Calculated properties

Task: estimate the LDA result for the (110) surface of tetragonal tungsten digermanide (space group I4/mmm, #139) (14.0 Å thick film).
Answer: work function Φ 4.67 eV